Within r2SCAN+D3(BJ), TiVPb2S8 (P-3m1) is found to have a crystallographic density Dx of 4.978 g/cm^3, a mean distance to the closest neighbouring atom of 2.537 angstrom, an a-axis length of 3.602 angstrom, a cell parameter along the c axis of 22.86 angstrom and a ⟨dNN⟩ (Pb site, 6-fold coordination) of 2.627 angstrom. Fe2CoNi (P4/mmm) (at the lattice parameters of Fe2NiPt) was studied in EAM (force field), where its bulk modulus equals 124 GPa.